Computed values

Ca3Ag5 [P-62m] was studied in r2SCAN, where its DOS at EF equals 0.34 per eV per atom. V3CrPd12 [P4/mmm] was studied in r2SCAN, where its DOS at EF equals 0.89 per eV per atom. CaRuRhC2 [I-4m2] was studied in r2SCAN, where its DOS at EF equals 0.34 per eV per atom. BaAu2SnSi [P4/nmm] was studied in r2SCAN, where its DOS at EF equals 0.39 per eV per atom. Within r2SCAN+rVV10, TaNb2Te4S2 [P3m1] is found to have a DOS at EF of 0.61 per eV per atom. Rh2Cu2Zn3 [R-3m] was studied in r2SCAN, where its DOS at EF equals 0.42 per eV per atom. Ba2Pd4AuIn3 [P-4m2] was studied in r2SCAN, where its DOS at EF equals 0.47 per eV per atom. Hf2NbPd [P4/mmm] was studied in r2SCAN, where its DOS at EF equals 0.81 per eV per atom. CaNiAl4 [Cmcm] was studied in r2SCAN, where its DOS at EF equals 0.30 per eV per atom. Within r2SCAN, Ca2Mg5Au3 [Cmc21] is found to have a DOS at EF of 0.45 per eV per atom. ScSe5 [Cmcm] was studied in r2SCAN+rVV10, where its DOS at EF equals 0.22 per eV per atom. Within r2SCAN, Ca2Cu3AgSb4 [P-4m2] is found to have a DOS at EF of 0.25 per eV per atom. HfTi2P [Cmcm] was studied in r2SCAN, where its DOS at EF equals 0.71 per eV per atom. Hf2TiRh [P4/mmm] was studied in r2SCAN, where its DOS at EF equals 0.47 per eV per atom. Li6Sr3Pb5 [Immm] was studied in r2SCAN, where its DOS at EF equals 0.32 per eV per atom. Y3RhPt2Sn3 [P-62m] was studied in r2SCAN, where its DOS at EF equals 0.39 per eV per atom. Within r2SCAN, Hf2BSb [P63/mmc] is found to have a DOS at EF of 0.46 per eV per atom. Ba2Zn4Sn3Ge [P-4m2] was studied in r2SCAN, where its DOS at EF equals 0.28 per eV per atom. Cr2CoRh9 [P4/mmm] was studied in r2SCAN, where its DOS at EF equals 0.88 per eV per atom. Ti4Mo5 [C2/m] was studied in r2SCAN, where its DOS at EF equals 1.05 per eV per atom. Within r2SCAN, BaScPt2Zn [I-4m2] is found to have a DOS at EF of 0.55 per eV per atom. Au3P [Pmmn] was studied in r2SCAN, where its DOS at EF equals 0.25 per eV per atom. Ac3InGa5O14 [P321] was studied in r2SCAN, where its DOS at EF equals 0.45 per eV per atom. Within r2SCAN, ScRhIn [Cmcm] is found to have a DOS at EF of 0.54 per eV per atom. Within r2SCAN, MnIr3 [Pmm2] is found to have a DOS at EF of 0.70 per eV per atom. Ti2PdPtZn4 [P-4m2] was studied in r2SCAN, where its DOS at EF equals 0.44 per eV per atom. Within r2SCAN, LaAg4Zn2 [I4/mmm] is found to have a DOS at EF of 0.47 per eV per atom. Y3BiAs [Pnma] was studied in r2SCAN+rVV10, where its DOS at EF equals 0.65 per eV per atom. Y2Au2Ga3 [C2/m] was studied in r2SCAN, where its DOS at EF equals 0.30 per eV per atom. SmPtGe [Pnma] was studied in r2SCAN, where its DOS at EF equals 0.46 per eV per atom. Ca3AuGa3Sn2 [P-62m] was studied in r2SCAN, where its DOS at EF equals 0.19 per eV per atom. Within r2SCAN, Mg14SnSb [P-6m2] is found to have a DOS at EF of 0.38 per eV per atom.